Al1 Bi1 Cu2 Se4 (I-42m, #121), at the lattice parameters of Cu2TlAlSe4 / N12 / orientationally averaged effective hole mass (harmonic average): 0.493 m0
hexagonal Fe3Ge / RPA@PBEsol (remark: doubtful: it includes the strain energy of another functional's geometry) / formation energy from the elements: -0.10 eV per atom